DFT results

OH-terminated amorphous Al2O3 (7.2 OH nm⁻²), dicarbonyl(methylcyclopentadienyl)(nitrosyl)molybdenum adsorbed on a full inhibitor layer of acetylacetone (enol) (bound by Hacac + OH* → C5H7O2* + H2O; 3.6 per nm²), cell footprint 1.11 nm² | transition-state theory on rev-vdW-DF2//r²SCAN+rVV10 (remark: not checked against measurements; one patch of a glass that a learned potential made; the slab has a lower form; with estimated vibrations) | log10 of the rate coefficient for molecular desorption in s⁻¹ at 150 °C: 12.8
an extra Na atom in amorphous SiO2 of ordinary density, built by bond switching, mean over cells' lowest sites | HSE06 on r²SCAN geometries (remark: not checked against measurements; the glass is a bond-switching model; charge or spin leaves the guest in some cells; an electronic state is unsure) | charge-state transition level (1+/0) referenced to the VBM: 6.81 eV
InGaZnO4 in a low-density amorphous state at 4.75 g/cm³, O atom (bonded to 1 In, 1 Ga and 1 Zn; 3.92 Å from the defect) (the lower in coupling of 2 such) at interstitial H (charge +1; as a hydroxyl; nearest metals Zn at 2.5 Å, Ga at 2.6 Å, Zn at 2.6 Å, In at 2.6 Å and In at 2.8 Å) | DFT (r2SCAN) (remark: such values missed their lab check; a learned potential made the glass) | ¹⁷O quadrupole coupling constant (C_Q): 3.97 MHz | EFG asymmetry parameter η: 0.88
Sc_Al at the 180° domain wall parallel to (21-30) in hexagonal wurtzite AlN, IDB* wall with one kink per 2.5 unit cells, moving by kink propagation, q = 0, wall area per defect 82 Å² | r²SCAN+rVV10 (remark: not checked against measurements) | barrier to the wall stepping through the defect in the more favourable direction: 0.843 eV | barrier to the wall stepping through the defect in the less favourable direction: 0.855 eV | ΔE_barrier for the DW to pass the defect, overall, easier direction: 1.116 eV | overall activation energy for the domain wall to cross the defect, harder direction: 1.178 eV | energy barrier for moving the defect-free domain wall over the same wall area: 1.025 eV
wurtzite GaN in P63mc, Ru on Ga's site, charge +1, no free-carrier scattering, 1e20 defects/cm³, averaged over directions | HSE06 (partly with r²SCAN force constants) + T-matrix and Boltzmann transport (remark: the same calculation in r2SCAN missed its lab check on dopants that give free carriers; the defect's scattering is probably a little low; from a small supercell, whose images affect the defect strongly) | relative lowering of the 300 K lattice thermal conductivity: 37 % | defect-induced thermal resistivity at 300 K: 2.5 m K/kW
gaseous TaF5(NH3)⁺, doublet, in loosely held pieces, cation of: amminepentafluorotantalum | ωB97X-D3(BJ) | Hirshfeld charge q(Ta): 1.09 e | lowest Hirshfeld partial charge on any F atom: -0.22 e | Hirshfeld charge of the most positive fluorine atom: -0.17 e | Hirshfeld N_α − N_β for the Ta atom: 0.00 | per-atom F Hirshfeld spin population: 0.00
amorphous multicomponent oxide with In, Ga and Zn cations in a mole ratio of 3:1:2, In atom (bonded to 5 O; 3.66 Å from the defect) at an O vacancy holding one H (charge -1; as H on metal; the missing O was bonded to 2 In and 1 Ga; nearest metals In at 2.0 Å, In at 2.3 Å, Ga at 2.4 Å, Ga at 3.0 Å and Zn at 3.5 Å) | HSE06 on r²SCAN geometries (remark: such values missed their lab check, which had only other elements; a learned potential made the glass; metals trap two of the electrons, and in HSE06 such forms are almost never as stable as charge +1) | ¹¹⁵In quadrupole coupling C_Q (eQV_zz/h): -368 MHz
gas-phase dissociative electron attachment e⁻ + SiMe3(acac) → SiMe2(acac) + CH3⁻, acac: acetylacetonato | r²SCAN-D4//ωB97X-D3(BJ) (remark: not checked against measurements) | minimum energy thermochemically required for the reaction at 0 K: 1.65 eV
nickel monoaluminide in Pm-3m, No. 221, free-standing 1.07 nm thick (111) film, 13 atomic layers, Al-terminated on both sides, ordered F adlayer of 7.1 atoms/nm² on the top surface, T = 300 K, transport along [10-1] | RPBE on rescaled r²SCAN geometries (remark: not checked against measurements) | G_ball/W (ΔE_F = -0.2 eV): 10.2 G₀/nm | G_ball/W (ΔE_F = -0.1 eV): 9.06 G₀/nm | G_ball/W (ΔE_F = +0.1 eV): 10.2 G₀/nm | G_ball/W (ΔE_F = +0.2 eV): 9.81 G₀/nm
F-terminated Si(100)-(2×1) (one F per dimer atom), etch step (*Si)SnF3 + HF(g) → *SiH + SnF4(g) (HF breaking the last Sn-Si back bond; once the site has reacted with 2 F2; Sn in place of the reacting Si atom), computational cell spanning 1.18 nm² in the surface plane | r²SCAN+rVV10 (remark: this method missed its lab check on barriers; may include the relief of strain in an etched pit) | energy barrier for the back reaction from the adsorbed product complex: 1.19 eV
the gas-phase ion-pair formation e⁻ + V(OH)2 → V(OH)⁺ + OH⁻ + e⁻ | B2GP-PLYP-D3(BJ)//ωB97X-D3(BJ) (remark: not checked against measurements) | minimum energy thermochemically required for the reaction at 0 K: 10.26 eV
OH-terminated amorphous HfO2 (6.7 OH nm⁻²), reaction O-H* + HfCp(NMe2)3 → O-Hf(C5H5)(NMe2)2* + HNMe2 (HfCp(NMe2)3 = (cyclopentadienyl)tris(dimethylamido)hafnium) at a full inhibitor layer of hexafluoroacetylacetone (enol) (bound by Hhfac + OH* → C5HO2F6* + H2O; 2.5 per nm²), less one molecule per cell,, 1.19 nm² surface unit cell, gas-phase pressure of 10 Pa | transition-state theory on r²SCAN+rVV10 (remark: not checked against measurements; from a constrained structure, not a true saddle; one patch of a glass that a learned potential made; the reference layer relaxed to a lower form; with estimated vibrations) | Arrhenius activation energy of the reaction from the adsorbed state at 250 °C: 0.77 eV | log10 of the pre-exponential factor for the reaction from the adsorbed state in s⁻¹ at 250 °C: 8.1 | log10 k_fwd (k_fwd in s⁻¹, adsorbed reactant) at 250 °C: 0.6 | log10 of the reverse rate constant in s⁻¹ at 250 °C: 5.4 | log10 of the reactive sticking probability at 250 °C: -9.7
hydroxylated monoclinic ZrO2(-111), with 4.5 bridging OH per nm², reaction [C4H9S]* + Hf(NMe2)4 → NMe2* + [C4H9S]Hf(NMe2)3 (Hf(NMe2)4 = tetrakis(dimethylamido)hafnium) at a full inhibitor layer of butanethiol (bound by BuSH + OH* → C4H9S* + H2O; 3.0 per nm²), 1.33 nm² cell, gas at 10 Pa | transition-state theory on optB88-vdW//r²SCAN+rVV10 (remark: not checked against measurements; in the adsorbed product the ligand only bridges to the surface; with estimated vibrations) | Arrhenius-form activation energy for release of the gaseous product from the surface at 250 °C: 1.43 eV | base-10 logarithm of the product desorption rate constant in s⁻¹ at 250 °C: 10.7
amorphous multicomponent oxide with In, Ga and Zn cations in a mole ratio of 3:1:1, In atom (bonded to 5 O; to 6 O without the defect; 2.37 Å from the defect) at an O vacancy (charge +2; the missing O was bonded to 4 In; nearest metals In at 2.3 Å, In at 2.4 Å, In at 2.5 Å, In at 2.6 Å and In at 3.6 Å) | HSE06 on r²SCAN geometries (remark: such values missed their lab check, which had only other elements; a learned potential made the glass) | ¹¹⁵In quadrupole coupling C_Q (eQV_zz/h): -356 MHz
free pair of neutral gallium and osmium atoms, Os → Ga (at rest), vs. E_lab, classical scattering on the repulsive part of V(r), lowest state found | scalar-relativistic r²SCAN (remark: not checked against measurements) | nuclear contribution to the stopping cross section at 373 eV: 659 eV Å² | nuclear contribution to the stopping cross section at 1119 eV: 1270 eV Å² | nuclear contribution to the stopping cross section at 3728 eV: 2420 eV Å² | nuclear contribution to the stopping cross section at 11185 eV: 4110 eV Å²
amorphous Ga-Zn oxide (Ga:Zn = 1:2), O atom (bonded to 3 Ga and 1 Zn; 2.57 Å from the defect) at an O vacancy (charge 0; the missing O was bonded to 2 Ga and 1 Zn; nearest metals Ga at 1.5 Å, Ga at 1.6 Å, Zn at 2.0 Å, Zn at 2.7 Å and Zn at 3.6 Å) | LAK on r²SCAN geometries (remark: such values missed their lab check; a learned potential made the glass) | ¹⁷O quadrupole coupling constant (C_Q): -2.80 MHz
a free-standing (011) film of 8 cation layers cut from polar orthorhombic (Pca21) Hf0.5Zr0.5O2, polar axis c, Hf and Zr in alternate planes, with 4 H2O taken up on each face per 37 Å² cell | one-shot HSE06 on r²SCAN+rVV10 orbitals and geometries (remark: not checked against measurements; some molecules are loosely bound and turn easily; sensitive to the arrangement of H; the k-mesh can miss a band edge) | E_vac − E_CBM(bulk) at the positive polar face: -0.13 eV | bulk-based EA of the negatively polarized surface: 1.75 eV
Si-doped t-ZrO2 (P42/nmc, 6.25% Si on cation sites), Zr30Si2O64 SQS supercell, one configuration, matched to the polar phase's (111) plane at -1% biaxial strain, own lowest-energy orientation | DFT (PBEsol) (remark: not checked against measurements) | shortest pseudocubic lattice parameter: 5.045 angstrom | intermediate pseudocubic lattice parameter: 5.050 angstrom | longest cell edge in the pseudocubic setting: 5.226 angstrom
reaction chain-C6* → CCCC* + C2* on Al-terminated θ-CuAl2(001), chain-C6: a chain of bare carbon atoms | RPBE//rev-vdW-DF2 (remark: not checked against measurements) | reaction energy at infinite separation of the adsorbed species: 0.43 eV
a vacancy of N at the 180° domain wall on (10-10) in wurtzite AlN, the zigzag inversion boundary IDB*, at -2% biaxial strain across the polar axis, charge +1, one defect per 92 Å² of wall, wall moving held flat | LDA on r²SCAN+rVV10 geometries (remark: not checked against measurements) | energy barrier for moving the defect-free domain wall over the same wall area: 3.702 eV
Si(110), with one H on each top Si atom versus amorphous HfO2 with 6.7 OH per nm², initial uptake of MoO2Cl2 after the inhibitor (dimethylamino)trimethylsilane (100 Pa; a layer with a one-molecule gap in each cell wherever it stays), 10 Pa precursor partial pressure | transition-state theory on HSE06-D3(BJ)//r²SCAN+rVV10 (no better than guessing on published processes) (remark: r2SCAN+rVV10 missed its lab check on sticking probabilities; first steps on ideal surfaces, not a film's selectivity; one patch of a glass that a learned potential made; this approach missed its lab check on selectivity) | log10 of the uptake rate on H-terminated Si(110) over that on HfO2 (250 °C): -7.5
SrF2(111), reaction Sr* + 2 F* + SiH4(g) → Sr vacancy + SrHF(g) + SiH3F(g) at a top Sr atom (originally bonded to 7 F), simulation cell with a 1.29 nm² cross-section parallel to the surface | r²SCAN+rVV10 (remark: this method missed its lab check on which materials etch) | ΔE_overall per atom removed: 7.91 eV
the gas-phase ligand exchange MoCl4 + SiH(CH3)3 → MoHCl3 + SiCl(CH3)3 | transition-state theory with Eckart tunneling on ωB97M-V//ωB97X-D3(BJ) (remark: not checked against measurements) | log₁₀[k_∞(100 °C)/(cm³ molec⁻¹ s⁻¹)]: -24.2 | log₁₀[k_∞(200 °C)/(cm³ molec⁻¹ s⁻¹)]: -22.2 | log₁₀[k_∞(300 °C)/(cm³ molec⁻¹ s⁻¹)]: -20.9 | log₁₀[k_∞(400 °C)/(cm³ molec⁻¹ s⁻¹)]: -20.0
HexSH adsorbed on TiN(111), with a full layer of O in the places of the next N, and H on one O in three, not dissociated, surface concentration 0.62E14 cm-2 | r²SCAN+rVV10 (remark: an idealized termination) | d_min(H···S) for O-H···S hydrogen bonds donated by the surface: 2.16 angstrom